compound & space group & functional & shear modulus (VRH average) [GPa] & aggregate Young's modulus Y (VRH) [GPa] & isotropic Poisson ratio (VRH) & v$_L$ (polycrystal) [km/s] & polycrystalline transverse sound velocity [km/s] & Debye temperature derived from elastic moduli [K] \\
\hline
V$_2$WTaGeSi & #6 & PET-OMat-S (machine-learned potential) & 68.65 & 184.7 & 0.345 & 5.203 & 2.531 & 346.0 \\